DFT results

| crystal | case | theory | remark | energy of the segregated solute minus that of the solute on a substitutional site in bulk Mo [eV] |
|---|---|---|---|---|
| Mg at the Σ17 (530)[001] symmetrical tilt grain boundary in body-centred cubic Mo | on a Mo site at a distance of 3.6 Å from the grain boundary plane, 1 solute atom per 0.87 nm² of boundary | r2SCAN | this method missed its lab check | 0.23 |